DFT-PBEsol run on Cd5S4Se [R-3m], neutral Cd vacancy (site 1 of 3), 30-atom cell finished: density of states within about 0.4 eV of the Fermi energy = 0.473 states/eV per atom
SevenNet-0 (machine-learned potential) run on orthorhombic LiO2 [Pbca] finished: E_f = -0.95 eV per atom
SOGGA run on B3 BeS, Br substitutional on S (Br_S), 6.25% Br doping (remark: doubtful) finished: total spin magnetic moment of the cell = 0.107 Bohr magnetons, maximum local spin moment = 0.003 Bohr magnetons
DFT-PBEsol run on monoclinic Mg2Zn2Se3Te [Cm], (010) face, 6.3 Å thin film finished: calculated band gap = 2.19 eV
vdW-DF2 run on orthorhombic Ca5Ge3H [Fmmm] finished: density of states within about 0.4 eV of the Fermi energy = 0.524 states/eV per atom
vdW-DF2 run on tetragonal RhCo2Ni [I4/mmm], (100) face, 7.1 Å thin film finished: work function φ = 5.12 eV
r²SCAN+SOC run on orthorhombic HfSnS3Se [Imm2] (remark: doubtful: it includes the strain energy of another functional's geometry) finished: E_f = -1.07 eV per atom
rVV10 run on trigonal InSiTe3 [P-31m], Rh substitutional on Te (Rh_Te), 1 in every 18 substituted finished: calculated HOMO-LUMO energy gap ΔE_HL = 0.000 eV
PET-OMat-S (machine-learned potential) run on NiS2, Pt substitutional on Ni (Pt_Ni) in a sheet, 1 in every 8 substituted finished: substitution energy E_sub = -0.06 eV
MS-PBEl run on MnFeB2 [Amm2] (remark: doubtful: it includes the strain energy of another functional's geometry) finished: E_f = -0.41 eV per atom
DFT-PBEsol run on tetragonal EuCuGa3 [I4mm], (100) face, 8.4 Å thin film (remark: not the ground state; doubtful) finished: density of states within about 0.2 eV of the Fermi energy = 1.078 states/eV per atom, spin polarization near the Fermi level = 48.54 %
DFT (r2SCAN) run on hexagonal CsS [P-62m] finished: direction-averaged hole mass m_h (harmonic mean) = 2.027 mₑ
BEEF-vdW run on orthorhombic FeIr3Ag2Rh10 [Pmm2], large pair separation (remark: doubtful: it includes the strain energy of another functional's geometry) finished: energy of the pair relative to the two isolated defects = 0.253 eV
DFT-PBEsol run on orthorhombic Ba5TaN4F2 [Amm2], neutral missing Ba atom (v_Ba) (4-fold site), 36-atom supercell, elemental reference states finished: formation enthalpy = 0.78 eV
DFT (r2SCAN) run on triclinic Ga5Al2As4Sb3 [P1], neutral antisite Sb on the Al sublattice (Sb_Al) (next to 3 As and 1 Sb), 42-atom supercell, elemental reference states finished: formation enthalpy = 2.32 eV
MACE-MPA-0 (machine-learned potential) run on tetragonal TiW4 [I4/m] finished: E_f = -0.08 eV per atom